Calculated properties

Pb2HfSnO6 (space group P4mm) by PW91 (remark: doubtful: it includes the strain energy of another functional's geometry) → ΔH_f -1.98 eV/atom